Calculated properties

Pr3RuO7 in Amm2, #38 by r2SCAN meta-GGA → largest local spin moment inside an atomic sphere, neglecting 4f moments 1.53 Bohr magnetons, energy by which the best altermagnetic configuration is favored over the best non-altermagnetic one -6.8 meV per magnetic atom
Ba3Pt2Ag3 in Cmcm, #63 by r2SCAN meta-GGA → formation energy from the elements -0.51 eV per atom
InVSbO6 in C2/c, #15 by r²SCAN+U → mean Bader atomic volume of indium 11.9 Å^3, mean Bader atomic volume of vanadium 6.8 Å^3, mean Bader atomic volume of antimony 8.9 Å^3, mean Bader atomic volume of oxygen 12.7 Å^3
terbium trialuminide (TbAl3) in R-3m, #166 by r2SCAN meta-GGA → real part of the dielectric function at 633 nm 2.5, imaginary part of the dielectric constant at a wavelength of 633 nm 28